Simulation summary

GdPdZn₂ (#63) | r2SCAN | formation energy: -0.59 eV per atom